Computed values

amorphous phase of In-Ga-Zn-O with 2:1:3 cation stoichiometry, Ga atom (bonded to 5 O at 1.82 to 2.10 Å), pristine structure from quench run 1
functional: HSE06 on r²SCAN geometries
remark: such values missed their lab check; a learned potential made the glass
quadrupole coupling C_Q of ⁷¹Ga: 19.3 MHz

Ir (Fm-3m), free-standing 3.11 nm thick (111) film, 14 atomic layers
functional: r2SCAN
density of states at the Fermi level: 1.00 states/(eV atom)

amorphous SiO2 with 1.4 free OH groups per nm², one impact of a neutral 15 eV Ar atom, incident along the normal, aimed at a point 0.1 Å from the highest Si atom, on a line that passes 1.28 Å from O at the top and 1.96 Å from H 0.1 Å above the top, slab at 0 K, at the moment of the greatest force on the projectile
functional: r2SCAN
remark: not checked against measurements; one trajectory, not a mean; a learned potential made the glass
potential energy (relative to the slab at rest and the projectile far away): 7.45 eV

hafnon (HfO4Si), V_Si, N↑ − N↓ equivalent to 4 μB at q = +2 and 3 μB at q = +1, higher-lying local minimum at q = +1
functional: DD-r²SCAN
remark: the same atoms are lower as another defect; such values missed their lab check
emission width at 0 K (electron capture at charge +2): 0.51 eV

a-InGaZnO4 (6.9 OH/nm²), surface Ga atom (bonded to 4 O, and to O of the adsorbate; 2.3 Å below the adsorbate-free surface's top heavy atom) beside intact adsorbed iPrOH, adsorbed at an areal density of 0.86/nm²
functional: PBEsol ΔSCF on r²SCAN+rVV10 geometries
remark: its lab check passed, but had no case like this; one small patch, and a learned potential made the glass; the surface is metastable, as it has a lower form
core-level Ga 2p3/2 binding-energy shift (relative to the substrate's own line): 0.53 eV

breaking of the Si-O bond in a cluster model of SiO2, Si(OSiH3)(OH)2-OH, on reaction with F⁻ in the aqueous phase, 3 additional explicit water molecules, 1 M etchant, associative mechanism
functional: B3LYP-D4/C-PCM
remark: this method missed its lab check
Gibbs energy rise at 25 °C (between the two points that set ωB97M-V's barrier): 88.0 kJ/mol

NH2/H-terminated Si(100)-(2×1) (one of each per dimer, all NH2 on the same side of the dimer row), band of the wag of NH2 bonded to Si (mixed with the Si-N stretch of NH2 bonded to Si; the higher in wavenumber of 2 such; one mode per cell) at the reacting site after the step N-H* + MoO2Cl2 → N-MoO2Cl* + HCl, lateral cell size 1.2 nm²
functional: r²SCAN+rVV10
remark: not checked against measurements; this method's intensities are noisy on Si and Ge, and weak ones by twofold or more; the product may have lower forms
infrared intensity (per cell, field normal to the surface): 25 km/mol

the reaction Ru(CH2CHCHCH2)(PhEt)* → Ru(CH2CHCHCH2)* + PhEt* on Ru(0001) precovered with 1.3 PhEt per nm², 1.59 nm² cell, PhEt: ethylbenzene
functional: r²SCAN+rVV10//rev-vdW-DF2
remark: the same calculation in rev-vdW-DF2 missed its lab check on clean surfaces' barriers; an earlier saddle may be higher
activation barrier from the adsorbed reactant: 0.13 eV
energy of the transition state relative to the gas-phase reactant: -2.89 eV

monoclinic HfO2 (P21/c), Mn on Hf's site, net spin 4 μB at charge +1 and 3 μB at charge 0
functional: HISS
remark: the spin is unsure; the host itself traps this carrier about as well; this method missed its lab check
transition level above valence band (+1/0): 1.01 eV
transition level below conduction band (+1/0): 5.57 eV

gas-phase reaction Ru(C6H6) + Si(NH2)4 → RuH(NHSi(NH2)3)(C6H6), second reactant: a molecular model of an amino group; surface modeled: silicon nitride
functional: PBE0-D3(BJ)//ωB97X-D3(BJ) (ωB97X-V for some structures)
remark: not checked against measurements; another of the model's groups binds in the highest saddle, which may lie too low
activation enthalpy at 298 K (from separated reactants, singlet path): -87.8 kJ/mol

gas-phase bond cleavage of the WBr cation yielding W + Br⁺
functional: ωB97M-V//ωB97X-D3(BJ)
remark: not checked against measurements; includes a large, rough spin-orbit shift; a ground state's spin is unsure
dissociation energy at 0 K: 7.49 eV

amorphous phase of In-Ga-Zn-O with 2:1:1 cation stoichiometry, Ga atom (bonded to 4 O at 1.82 to 1.88 Å), pristine structure from quench run 3
functional: LAK on r²SCAN geometries
remark: such values missed their lab check; a learned potential made the glass
quadrupole coupling C_Q of ⁷¹Ga: 17.8 MHz

Ag_W in W(110) (site depth 4.4 Å)
functional: rev-vdW-DF2
height of Ag above the clean surface's top atoms: -4.43 Å
displacement of Ag from the lattice site: 0.01 Å
distance from Ag to the nearest W: 2.78 Å
Bader charge of Ag: -0.50 e
largest displacement of a host atom: 0.04 Å

3C-SiC (F-43m), interstitial Zn, charge +2, no free-carrier scattering
functional: PBEsol (partly with r²SCAN force constants) + T-matrix and Boltzmann transport
remark: the same calculation in r2SCAN missed its lab check on dopants that give free carriers; the defect's scattering is probably a little low; may not be converged in the phonon mesh
threshold defect concentration (lowering the lattice thermal conductivity at 300 K by 10%): 2.3e+18 cm⁻³
threshold defect concentration (lowering the lattice thermal conductivity at 300 K by 50%): 4.9e+19 cm⁻³

the reaction CH3CCH2* → CH2CCH2* + H* on Co(0001)
functional: optB88-vdW//rev-vdW-DF2
remark: the same calculation in rev-vdW-DF2 missed its lab check
activation barrier from the adsorbed reactant: 0.61 eV

Al8Mo3 (C2/m), 0.2 at.% excess Mo, cell with β = 101°
functional: RPBE + dilute-defect thermodynamics
remark: the same calculation in r2SCAN missed its lab check on diffusion in compounds
effective activation energy at 300 °C of diffusion by the Al vacancy, formation plus migration (along b): 2.15 eV
effective activation energy at 300 °C of diffusion by the Al interstitial, formation plus migration (along b): 4.16 eV

an O vacancy in amorphous In-Zn oxide (In:Zn = 2:1), 168-atom sample no. 5, Fermi level at the conduction band minimum, against ½O2
functional: DD-PBE0
remark: a learned potential made the glass; not checked against measurements
formation energy at the most stable site (charge 0): 2.29 eV

LuPtSn (P-62m, #189), after r2SCAN structural relaxation
functional: r²SCAN + Boltzmann transport with a constant mean free path
remark: not checked against measurements
transverse orbital magnetoresistance Δρ/ρ (averaged over three axes, with field times mean free path at 100 T nm): 0.33 %
transverse orbital magnetoresistance Δρ/ρ (averaged over three axes, with field times mean free path at 1000 T nm): 14 %
longitudinal orbital magnetoresistance Δρ/ρ (averaged over three axes, with field times mean free path at 100 T nm): 0.12 %
longitudinal orbital magnetoresistance Δρ/ρ (averaged over three axes, with field times mean free path at 1000 T nm): 4.1 %

Os (P63/mmc, #194), freestanding 1.53-nm-diameter nanowire oriented along the [2-1-10] direction, 36 atoms in one repeat length
functional: r2SCAN
density of states at the Fermi level: 1.06 states/(eV atom)

interstitial H near the Si4O5N2/Si(001) interface, distance to interface 2 = 1.9 Å, in a-Si4O5N2, CN(N) = 1 at q = +1, CN(Si) = 1 at q = -1
functional: r2SCAN
remark: one site in one model; a metastable level in HSE06; its depth differs with its charge; the same calculation in HSE06 missed its lab check
transition level above valence band of Si (0/-1): 0.54 eV

TS2 for Ti–O cleavage in TiF3-OTi(OH)3 (TiO2 cluster model) by F⁻ in water, 3 further explicit waters, etchant at 1 mol/L, a path on which the metal first binds the new group; at this point: 3 H transfers
functional: B3LYP-D4/C-PCM
Ti-O distance (bond to the leaving group): 1.875 Å
magnitude of the imaginary frequency: 589 cm-1

Al3Ta (I4/mmm, #139), Ta_Al, D0_22 structure, Wyckoff multiplicity 4, site symmetry -4m2
functional: r²SCAN + dilute-defect thermodynamics
remark: not checked against measurements
effective (Arrhenius) formation energy at 300 °C (stoichiometric crystal): 1.85 eV
effective (Arrhenius) formation energy at 300 °C (0.2 at.% excess Al): 3.73 eV
effective (Arrhenius) formation energy at 300 °C (0.2 at.% excess Ta): 0.44 eV

SiCl2/TiSi2(021) adsorption system (C49 phase, Si outermost layer, axes ordered a < c < b)
functional: optB88-vdW//rev-vdW-DF2
remark: the same calculation in rev-vdW-DF2 missed its lab check
adsorption energy (negative if bound): -2.08 eV
formation energy (against HCl(g), SiH4(g) and H2(g)): -2.33 eV

zinc blende AlP (F-43m, #216), As_Al, neutral defects, 1 × 10²⁰ cm⁻³, 300 K, RTA
functional: HSE06 (partly with r²SCAN force constants) + T-matrix and Boltzmann transport
remark: the same calculation in r2SCAN missed its lab check; from a small supercell, whose images affect the defect strongly
phonon frequency (below which 50% of the heat is carried): 3.9 THz
phonon mean free path (below which 50% of the heat is carried): 58 nm

gas-phase reaction HCl → Cl + H
functional: ωB97M-V//PBE0-D3(BJ)
remark: not checked against measurements
reaction enthalpy at 298 K: 431.5 kJ/mol

reaction TaH3(Cp)* → TaH3* + (Cp)* on Si-terminated TaSi2(10-12)
functional: r²SCAN+rVV10//rev-vdW-DF2
remark: this method puts whole depositions too far uphill; the surface itself rearranges
reaction energy (each species adsorbed separately): 1.52 eV

host O atom near the interface of a-HfO2 on a-In2O3, 0.5 Å into the amorphous In2O3 from interface 2, total charge +1, reaction: O-H → H on another O, sought towards the channel's middle
functional: HISS + transition-state theory with a kT/h prefactor
remark: one path at one site in one model; not checked against measurements
log10 of the zero-point-corrected forward rate per second (at 125 °C): 8.6
log10 of the zero-point-corrected forward rate per second (at 400 °C): 10.6

2H-AlN, (V_N–B_Al) defect complex, charge state -1
functional: r2SCAN
remark: such values missed their lab check
initial-state N 1s binding-energy shift from the perfect crystal (mean over 2 atoms 2.2 Å from the defect's centre): 0.12 eV
initial-state N 1s binding-energy shift from the perfect crystal (one atom 2.9 Å from the defect's centre, the 3rd highest in value of 3 sorts there): -1.83 eV
initial-state N 1s binding-energy shift from the perfect crystal (one atom 2.9 Å from the defect's centre, the 2nd highest in value of 3 sorts there): -0.68 eV
initial-state N 1s binding-energy shift from the perfect crystal (one atom 2.9 Å from the defect's centre, the highest in value of 3 sorts there): -0.62 eV
initial-state N 1s binding-energy shift from the perfect crystal (one atom 3.1 Å from the defect's centre): -0.41 eV
initial-state N 1s binding-energy shift from the perfect crystal (one atom 3.2 Å from the defect's centre): -0.18 eV

(110)-oriented RhAl with Al(CH3CH(CH2)CH3)2F adsorbed on its Al/Rh-terminated surface
functional: optB88-vdW//rev-vdW-DF2
remark: the same calculation in rev-vdW-DF2 missed its lab check on binding energies
harmonic free energy of adsorption at 10 Pa (200 °C): -0.78 eV
harmonic free energy of adsorption at 10 Pa (300 °C): -0.47 eV
harmonic free energy of adsorption at 10 Pa (400 °C): -0.15 eV

pair of neutral Br and I atoms in vacuum, lowest state found, V(r)/(Z_1Z_2e²/4πε_0r)
functional: scalar-relativistic r²SCAN
remark: not checked against measurements
screening function (1.3 Å apart): 0.00341
screening function (1.4 Å apart): 0.00246
screening function (1.5 Å apart): 0.00173
screening function (1.6 Å apart): 0.00117
screening function (1.8 Å apart): 0.000452
screening function (2 Å apart): 6.8e-05

beta-N4Si3, (O_i–Si_N) defect complex, charge 0, spin 1/2, on the N site with 3 Si at a mean 1.74 Å, about C1 symmetry, nucleus: Si with 3 N at 1.75 to 1.78 Å and 1 Si at 2.27 Å, 2.27 Å from the atom with the most spin
functional: DD-PBE0 on HSE06 geometries
remark: this charge is never the stable one; the isotropic part lacks core polarization
isotropic ²⁹Si hyperfine coupling a: 32.7 MHz
axial ²⁹Si hyperfine coupling b (A∥ = a + 2b): 2.75 MHz

gas-phase reaction [GaMe2(NH2)]2 → 2 GaMe2(NH2)
functional: a collision-limit estimate on r²SCAN-D4//PBE0-D3(BJ)
remark: not checked against measurements
log10 of an upper bound on the high-pressure rate constant in s⁻¹ (200 °C): 0.1
log10 of an upper bound on the high-pressure rate constant in s⁻¹ (300 °C): 3.7
log10 of an upper bound on the high-pressure rate constant in s⁻¹ (400 °C): 6.2